First-principles data

Q: What does r2SCAN on HSE06 geometries give for Si on Hf's site next to a vacancy of Hf in HfSiO4 (I41/amd) (charge 0, spin 1, about C1 symmetry, nucleus: O with 1 Si at 1.70 Å and 1 Hf at 2.38 Å, 3.08 Å from the atom with the most spin) (remark: in a test radical the isotropic part was over 25% off the all-electron value)?
A: The isotropic hyperfine parameter a for ¹⁷O is -44.4 MHz and the electron–nuclear dipolar coupling constant T for ¹⁷O (A∥ = A$_{iso}$ + 2T) is -60.3 MHz.

Task: estimate the r2SCAN + Landauer transport result for N at the Σ19 (331)[1$\bar{1}$0] symmetric tilt grain boundary in fcc Cu (interstitial segregant, 0.9 atoms/nm² of boundary) (remark: this method missed its lab check on pure metals' clean boundaries; may not be converged).
Answer: segregation-induced change in GB specific resistance 0.106 fΩ m², RA product 0.361 fΩ m², mean electron reflectance 29.4 % and Landauer conductance divided by cross-sectional area 0.8160 ×10¹⁵ S/m²

Q: What does PBEsol on HSE06 geometries give for Be at the C position in 4H-silicon carbide (4H, defect at C(k), charge state +3 with S = 1/2, symmetry close to C1)?
A: The integrated spin density summed over all Be sites is 0.10 electrons, the integrated spin density summed over all C sites is 0.30 electrons and the integrated spin density summed over all Si sites is 0.61 electrons.

Task: estimate the hybrid DFT (HSE06) result for a C–H defect pair (C$_\text{i}$–H$_\text{i}$) in carbon (Fd$\bar{3}$m) (N↑ − N↓ equivalent to 1 μB at q = 0 and 0 μB at q = -1) (remark: such values missed their lab check).
Answer: reorganisation energy λ for q = 0, starting at the q = -1 equilibrium geometry 0.06 eV, HR factor, q = 0, starting at the q = -1 geometry 0.67, effective phonon energy ħΩ in charge state 0, along the 0/-1 configuration coordinate 92 meV, reorganisation energy λ for q = -1, starting at the q = 0 equilibrium geometry 0.06 eV, HR factor, q = -1, starting at the q = 0 geometry 0.66 and effective phonon energy ħΩ in charge state -1, along the 0/-1 configuration coordinate 91 meV

Q: What does harmonic transition-state theory on rev-vdW-DF2 give for the elementary step Si$_3$H$_8$* → SiH$_3$SiH$_2$SiH$_2$* + H* on tetragonal WSi$_2$(112) (Si termination) with CH$_3$ pre-adsorbed at 4.8 per nm² (supercell area of 1.24 nm²) (remark: this method missed its lab check on clean surfaces' barriers)?
A: The log₁₀ of the forward rate constant k$_f$ (s⁻¹) at 200 °C is 3.1, the log₁₀ of the forward rate constant k$_f$ (s⁻¹) at 300 °C is 4.6, the log₁₀ of the forward rate constant k$_f$ (s⁻¹) at 400 °C is 5.6, the lg(k$_{rev}$/s⁻¹) at 300 °C, site-normalised, unit coverages is 5.8 and the log10(s$_r$) at 300 °C, with s$_r$ the reactive sticking coefficient without blocking by the layer is -9.5.

Task: estimate the DFT (r2SCAN) result for a single interstitial Rh atom in a-Al$_3$O$_3$N (E$_F$ halfway between the valence and conduction band edges) (remark: not checked against measurements; a learned potential made the glass).
Answer: lowest-energy charge state 1 e

Q: What does RPBE-D3//r2SCAN+rVV10 give for atomic N adsorbed on fluorinated monoclinic ZrO2(001), with 7.5 bridging F per nm² (coverage 0.93 per nm²) (remark: not checked against measurements; a bond of the surface opens)?
A: The adsorption energy, negative when adsorption is favourable is -1.82 eV and the E(adsorbate/surface) − E(surface) − ½E(N$_2$) is 3.24 eV.

Task: estimate the PBEsol on rescaled r2SCAN geometries result for F at an interstitial site in Nb$_4$N$_3$ (I4/mmm) (additional low-energy F_i geometry, neighbours Nb ×6 and N ×12, nearest pristine-lattice Nb site at 2.07 Å) (remark: not checked against measurements; the lowest interstitial has a host atom off its site, which may take a high barrier to reach).
Answer: energy above the r2SCAN ground-state configuration (F coordinated by 6 Nb and 6 N, host N displaced from its lattice position, ZPE not included) 0.34 eV

Task: estimate the harmonic transition-state theory on r2SCAN+rVV10//rev-vdW-DF2 result for the reaction Hf(MeCp)2* → Hf(cyclo[C(CH2)CHCHCHCH])(MeCp)* + H* on Si-terminated HfSi(210) (axes b < c < a) (remark: the same calculation in rev-vdW-DF2 missed its lab check on barriers; the barrier may be too low, as DFT didn't follow the whole path).
Answer: log₁₀ of the forward rate constant k$_f$ (s⁻¹) at 200 °C 2.8, log₁₀ of the forward rate constant k$_f$ (s⁻¹) at 300 °C 4.5 and log₁₀ of the forward rate constant k$_f$ (s⁻¹) at 400 °C 5.8

Q: What does ωB97M-V//ωB97X-D3(BJ) give for elimination of a neutral Cl atom from the gas-phase ScCl$_2$(NiPr$_2$)⁺ cation, with rearrangement of the resulting ScCl(NiPr$_2$)⁺ (remark: not checked against measurements)?
A: The dissociation energy at 0 K is 3.25 eV.

Q: What does BEEF-vdW on rev-vdW-DF2 geometries give for an ordered monolayer of the alkyne C20H38 (R-C≡CH → RCC* + ½ H2, R = octadecyl) on clean TiN(100) (areal density 4.48 nm⁻², 2-molecule supercell) (remark: not checked against measurements)?
A: The monolayer formation energy per molecule from the uncoated substrate and the vapor (negative values favorable) is -1.58 eV and the bare-surface work function Φ$_0$ is 3.14 eV.

Q: What does PBEsol on r2SCAN+rVV10 geometries give for a vacuum-separated HfO$_2$ ($\bar{1}$11) slab containing 6 cation layers and constructed from the monoclinic structure (space group P21/c) (with 2 H2O taken up on each face, doped with 1 Al for Hf and 1 interstitial H per 44 Å² cell, dopants in the middle layers) (remark: not checked against measurements)?
A: The dopant solution energy (sources: corundum and H$_2$O, sink: monoclinic HfO$_2$) is 1.015 eV per Al.

Q: What does LAK ΔSCF on r2SCAN geometries give for a Ga atom (neighbours O at 1.83, 1.86, 1.87 and 1.93 Å; nearest metal In at 2.90 Å) in In-Ga-Zn oxide (amorphous, 2:3:1 metal atomic ratio) (undefected host, quenched structure no. 3) (remark: not checked against measurements; a learned potential made the glass)?
A: The Ga 2p XPS binding energy shift vs. the mean over Ga atoms in the defect-free film is -0.17 eV.

Task: estimate the DFT (r2SCAN) result for Pd at the In position in ordered In$_{0.25}$Al$_{0.75}$P (P$\bar{4}$3m) (ordered alloy).
Answer: nearest-neighbor Pd-P distance (charge state +2) 2.36 Å, Δr(Pd) from the lattice site, q = +2 0.05 Å, nearest-neighbor Pd-P distance (charge state -2) 2.38 Å and Δr(Pd) from the lattice site, q = -2 0.01 Å

Task: estimate the transition-state theory with Eckart tunneling on PBE0-D3(BJ)//ωB97X-D3(BJ) result for gas-phase protolytic ligand exchange between IrCl3 and (CH3)3CNH2 forming Ir((CH3)3CNH)Cl2 and HCl (remark: the same calculation in ωB97M-V missed its lab check on rates; needs a change of spin, so may be far slower; overstated, as the saddle lies below the reactants; the pair may be trapped as a complex; strong spin-orbit coupling is left out).
Answer: log10 of the triplet-channel high-pressure limiting rate coefficient in cm³ molecule⁻¹ s⁻¹ at 100 °C -12.8, log10 of the triplet-channel high-pressure limiting rate coefficient in cm³ molecule⁻¹ s⁻¹ at 200 °C -13.3, log10 of the triplet-channel high-pressure limiting rate coefficient in cm³ molecule⁻¹ s⁻¹ at 300 °C -13.6 and log10 of the triplet-channel high-pressure limiting rate coefficient in cm³ molecule⁻¹ s⁻¹ at 400 °C -13.8

Task: estimate the optB88-vdW on rev-vdW-DF2 geometries result for an ordered monolayer of the phosphonic acid C6H6F9O3P (R-PO(OH)2 → RPO3H* + H*, R = 1H,1H,2H,2H-perfluorohexyl, H* on a surface anion) on bare rutile SnO$_2$(110) (areal density 1.86 nm⁻², 2-molecule supercell) (remark: not checked against measurements; sensitive to the slab's thickness; protons moved, so the layer isn't quite the equation's product).
Answer: monolayer formation energy per molecule from the uncoated substrate and the vapor (negative values favorable) -4.66 eV

Q: What does r2SCAN ΔSCF give for Co at the Ga position in β-gallium(III) oxide (charge 0, on the Ga site with 6 O at 1.94 to 2.07 Å, atom: O with 3 Ga at 1.87 to 2.08 Å and 1 Co at 1.93 Å, 1.9 Å from the defect) (remark: such values missed their lab check; the ground state's spin is unsure)?
A: The O 1s binding energy shift with respect to the corresponding site in the pristine bulk is 0.04 eV, the O 1s binding energy minus its site-averaged value in the defect-free lattice is 0.14 eV, the initial-state O 1s binding-energy shift with respect to the corresponding site in the pristine crystal is 0.25 eV and the core-hole screening component of the oxygen 1s XPS chemical shift vs. the same crystallographic site in the defect-free crystal is -0.21 eV.

Q: What does DFT (r2SCAN) give for a Zn atom (bonded to 4 O; 3.80 Å from the defect) (the lower in shift of 2 such) at an O vacancy holding one H (charge +1; as H on metal; the missing O was bonded to 2 In and 2 Zn; nearest metals Zn at 1.9 Å, In at 2.0 Å, Zn at 2.3 Å, In at 2.4 Å and Zn at 3.3 Å) in amorphous InZnO_x (In/Zn = 1/2) (remark: not checked against measurements; a learned potential made the glass; without the cell's charged background, about 0.2 eV higher per unit of positive charge; with the core hole its sign may differ)?
A: The Zn 1s binding energy shift in the initial-state approximation, relative to the Zn mean in the pristine film is -0.07 eV and the initial-state contribution to the Zn 1s binding energy shift, referenced to the same atom with no defect present is 0.02 eV.

Task: estimate the BEEF-vdW on rescaled rev-vdW-DF2 geometries result for inward diffusion of H at the Al-terminated γ-TiAl(110) surface (indices of the four-atom cell, the most weakly bound atom of an adsorbed layer of 10.2 H atoms/nm² (7 per cell), with the others left on the surface, from its most stable site on the surface to that up to 2.15 Å deep) (remark: not checked against measurements).
Answer: effective barrier for the overall process, ZPE not included 1.18 eV

Q: What does HSE06 on r2SCAN geometries give for a Zn atom (bonded to 4 O; 3.92 Å from the defect) at interstitial H (charge -1; as H on metal; nearest metals Zn at 1.6 Å, Zn at 1.7 Å, In at 2.9 Å, In at 2.9 Å and Zn at 3.0 Å) in amorphous In-Ga-Zn oxide (In:Ga:Zn = 1:1:4) (remark: such values missed their lab check; a learned potential made the glass; usually not the lowest form at this charge)?
A: The ⁶⁷Zn C_Q is -19.8 MHz.

Q: What does LAK ΔSCF on r2SCAN geometries give for an O atom (neighbours Ga at 1.94 Å (which has 4 O), Zn at 1.99 Å (4 O), Zn at 2.04 Å (3 O), Ga at 2.10 Å (5 O); 2.61 Å from the defect) at interstitial H (charge -1; as H on metal; nearest metals Zn at 1.6 Å, Zn at 1.7 Å, Ga at 2.5 Å, Zn at 2.9 Å and Zn at 2.9 Å) in amorphous GaZnO_x (Ga/Zn = 1/2) (remark: not checked against measurements; a learned potential made the glass; usually not the lowest form at this charge; includes a lasting rearrangement of the glass; without the cell's charged background, about 0.2 eV higher per unit of positive charge)?
A: The O 1s XPS binding energy shift vs. the mean over O atoms in the defect-free film is 0.29 eV.

Q: What does HSE06-D3(BJ)//r2SCAN+rVV10 give for the etch step (*NH)2(*O)Si(OH) + H2O(g) → (*NH)2Si(OH)2 + *OH (H2O breaking the Si-O back bond) on amorphous Si2N2O with 1.7 NH2, 3.4 OH and 3.4 NH per nm² (at the Si that starts bonded to O at 1.62, O at 1.66, N at 1.70 and N at 1.73 Å, whose 1.66 Å bond breaks, 1.18 nm² cell) (remark: one patch of a glass that a learned potential made; one site of one small amorphous model; the surface is metastable, as it has a lower form)?
A: The calculated initial thin-slab band gap including surface states is 5.19 eV, the HOMO level of the slab before the etch step (E$_{vac}$ = 0) is -6.25 eV, the vacuum-aligned LUMO level of the starting slab is -1.06 eV and the calculated thin-slab bandgap (transition state, surface states included) is 5.07 eV.

Q: What does DFT (r2SCAN) give for β-Ga2O3 (C2/m) with V on 4.17% of the Ga sites (1.6×10²¹ cm⁻³) (periodic array of neutral dopants, site beside 6 O, at the undoped r2SCAN lattice, a competing form, moved to the site beside 4 O, site symmetry m) (remark: not checked against measurements)?
A: The energy relative to the preferred form with site symmetry m is 0.74 eV, the average first-shell distance around vanadium is 1.885 Å, the shortest V nearest-neighbor distance is 1.848 Å, the max. V NN distance is 1.905 Å, the V offset from the regular lattice position is 0.12 Å and the total magnetic moment per dopant is 2 μ_B.

Task: estimate the LAK on r2SCAN geometries result for a Zn atom (with a share of the trapped electrons; neighbours O at 1.95 and 2.05 Å; H at 1.69 Å; nearest metal In at 2.54 Å; 1.69 Å from the defect) at an O vacancy with one H 2.2 Å away (charge -1; as H on metal; the missing O was bonded to 2 In and 1 Zn; the metals nearest to the vacant site are Zn at 1.7 Å, In at 2.0 Å, In at 2.4 Å, Zn at 2.9 Å and Ga at 3.5 Å) in In-Ga-Zn oxide (amorphous, 2:1:2 metal atomic ratio) (remark: such values missed their lab check; a learned potential made the glass; metals trap two of the electrons, and in HSE06 such forms are almost never as stable as charge +1; the sign means little, as η is near 1).
Answer: ⁶⁷Zn C_Q -14.0 MHz and EFG tensor asymmetry 0.94

Task: estimate the DFT (r2SCAN) result for a Zn atom (bonded to 4 O; 3.24 Å from the defect) at an O vacancy holding one H (charge -1; as H on metal; the missing O was bonded to 2 Ga and 2 Zn; nearest metals Ga at 1.7 Å, Zn at 2.1 Å, Ga at 2.3 Å, Zn at 2.4 Å and Zn at 2.8 Å) in amorphous GaZnO_x (Ga/Zn = 1/1) (remark: not checked against measurements; a learned potential made the glass; it may ionize in a larger cell; metals trap two of the electrons; without the cell's charged background, about 0.2 eV higher per unit of positive charge; with the core hole its sign may differ).
Answer: Zn 1s binding energy shift in the initial-state approximation, relative to the Zn mean in the pristine film -0.43 eV and initial-state contribution to the Zn 1s binding energy shift, referenced to the same atom with no defect present -0.29 eV

Task: estimate the DFT (r2SCAN) result for diffusion of the interstitial B along the Σ5 (210)[001] symmetric tilt grain boundary in L12 Al3Sc (remark: not checked against measurements).
Answer: migration barrier E$_m$, [001] direction 0.78 eV, migration barrier E$_m$, [1$\bar{2}$0] direction 1.22 eV, migration barrier along the easiest direction, referenced to bulk -0.96 eV and migration barrier in the easiest direction minus the bulk's, plus the segregation energy -1.85 eV

Task: estimate the r2SCAN+rVV10 result for the P21/c monoclinic phase of Hf$_{0.5}$Zr$_{0.5}$O$_2$ with Tb dopants at 6.25% of cation sites and charge-neutralizing O vacancies at 1.56% of sites (cell and ions relaxed to zero stress, single Hf$_{15}$Zr$_{15}$Tb$_2$O$_{63}$ SQS cell).
Answer: Tb effective coordination number 6.8, mean bond distance of Tb to its bonded neighbours 2.285 Å, Hf effective coordination number 6.6, mean bond distance of Hf to its bonded neighbours 2.123 Å, Zr effective coordination number 6.6 and mean bond distance of Zr to its bonded neighbours 2.138 Å

Q: What does r2SCAN+rVV10 give for the band of the antisymmetric C-H stretch of CH3 bonded to N (mixed with the C-H stretch of CH3 bonded to N; the 2nd highest in wavenumber of 3 such; 9 modes per cell) at the reacting site after the step Ti(NMe2)4 → Ti(NMe2)3* + NMe2* on Ir(111) (clean) (1.0 nm² surface cell) (remark: such values missed their lab check in r2SCAN+rVV10; the product may have lower forms)?
A: The harmonic vibrational frequency of the band's lowest mode is 2985 cm⁻¹ and the harmonic wavenumber of the highest mode in the band is 3071 cm⁻¹.

Task: estimate the r2SCAN + T-matrix result for P at the Be position in wurtzite beryllium oxide (P6$_3$mc) (charge state +1) (remark: not checked against measurements; the defect's scattering is probably a little low; a charged defect's resonance can depend on the cell's size).
Answer: minimum resonant phonon-scattering frequency, sharp or broad, from the phase shifts δ(ω) 3.0 THz

Q: What does optB88-vdW//rev-vdW-DF2 give for the surface reaction H$_2$(a) → 2 H(a) on rhodium (211) precovered with 2.2 hfac per square nanometre (1.78 nm² cell, hfac: hexafluoroacetylacetonate) (remark: the same calculation in rev-vdW-DF2 missed its lab check on clean surfaces' barriers; the search may have missed a lower arrangement of the layer; any barrier to entering the layer is left out)?
A: The transition-state energy referenced to the vapor-phase reactant is -0.19 eV.

Task: estimate the HSE06 on r2SCAN geometries result for Be-doped SiGe (F-43m, 7.3×10²⁰ cm⁻³, 3.12% of Ge sites substituted) (chemically ordered alloy, periodic neutral impurities, r2SCAN lattice of the undoped host, spin-orbit coupling neglected) (remark: not checked against measurements).
Answer: energy of the L valley above the CBM (undoped) 0.427 eV and L-valley energy relative to the conduction band edge (doped minus undoped) 0.016 eV

Q: What does DD-PBE0 on HSE06 geometries give for substitutional W in silicon (charge -1, spin 1/2, about D2d symmetry, nucleus: Si with 4 Si at 2.35 to 2.36 Å, 5.95 Å from the atom with the most spin, mean of 4 alike)?
A: The Voronoi spin population of the atom is 0.005 electrons.